Computed values

LaF3(0001), ligand transfer F* + Hacac → acac* + HF, which hands acac to a top La atom (originally bonded to 9 F), 1.33 nm² cell | transition-state theory on RPBE//r²SCAN+rVV10 (remark: r2SCAN+rVV10 missed its lab check on barriers; a higher saddle may lie on the way; a lower path may exist; other bonds change too; the products lie above the transition state) | log10 of the rate of crossing the barrier in s⁻¹ (from the gas at 1 Torr, per free site, 150 °C) -9.6 | log10 of the rate of crossing the barrier in s⁻¹ (from the gas at 1 Torr, per free site, 250 °C) -7.7 | log10 of the rate of crossing the barrier in s⁻¹ (from the gas at 1 Torr, per free site, 350 °C) -6.4
otherwise H-covered Si(001)-2×1 with unrebonded SB steps, reaction SnH4(g) → SnH3* + H* (dissociative adsorption) at two neighbouring atoms of a step's edge (bare Si and bare Si), 4.73 nm² cell | transition-state theory on RPBE//r²SCAN+rVV10 (remark: r2SCAN+rVV10 missed its lab check on barriers; a barrierless path may exist; a spin crossing wasn't calculated; its electronic state is in doubt) | log10 of the rate of crossing the barrier in s⁻¹ (from the gas at 1 Torr, per free site, 400 °C) 0.9 | log10 of the rate of crossing the barrier in s⁻¹ (from the gas at 1 Torr, per free site, 600 °C) 1.5 | log10 of the rate of crossing the barrier in s⁻¹ (from the gas at 1 Torr, per free site, 800 °C) 1.9 | log10 of the rate of crossing the barrier in s⁻¹ (from the gas at 1 Torr, per free site, 1000 °C) 2.2
otherwise H-terminated 4H-SiC(000-1) with bilayer steps, reaction CH3Cl(g) → CH3* + Cl* (dissociative adsorption; CH3 goes to the C atom and Cl to the Si atom) at an atom of a step's edge and a top atom bonded to it (bare Si and bare C), surface supercell of 2.62 nm² | transition-state theory on rev-vdW-DF2//r²SCAN+rVV10 (remark: r2SCAN+rVV10 missed its lab check on barriers) | log10 of the rate of crossing the barrier in s⁻¹ (from the gas at 1 Torr, per free site, 1100 °C) 2.6 | log10 of the rate of crossing the barrier in s⁻¹ (from the gas at 1 Torr, per free site, 1350 °C) 2.9 | log10 of the rate of crossing the barrier in s⁻¹ (from the gas at 1 Torr, per free site, 1600 °C) 3.1 | log10 of the rate constant of crossing the barrier in s⁻¹ (from the adsorbed state, 1100 °C) 11.1 | log10 of the rate constant of crossing the barrier in s⁻¹ (from the adsorbed state, 1350 °C) 11.6 | log10 of the rate constant of crossing the barrier in s⁻¹ (from the adsorbed state, 1600 °C) 11.9
Si0.5Ge0.5(001) 2×1, H-covered, strained to Si, −2.0%, reaction GeH4(g) + H* → GeH3* + H2(g) (exchange with a surface group; the molecule's Ge atom gives one of its own H atoms to the leaving group, and takes the surface's) at a surface Si atom, surface supercell of 2.36 nm² | transition-state theory on HSE06-D3(BJ)//r²SCAN+rVV10 (remark: not checked against measurements; a lower path may exist; one random arrangement of the alloy) | log10 of the rate of crossing the barrier in s⁻¹ (from the gas at 1 Torr, per free site, 400 °C) -9.0 | log10 of the rate of crossing the barrier in s⁻¹ (from the gas at 1 Torr, per free site, 600 °C) -5.7 | log10 of the rate of crossing the barrier in s⁻¹ (from the gas at 1 Torr, per free site, 800 °C) -3.6 | log10 of the rate of crossing the barrier in s⁻¹ (from the gas at 1 Torr, per free site, 1000 °C) -2.1 | log10 of the rate constant of crossing the barrier in s⁻¹ (from the adsorbed state, 400 °C) -2.1 | log10 of the rate constant of crossing the barrier in s⁻¹ (from the adsorbed state, 600 °C) 1.5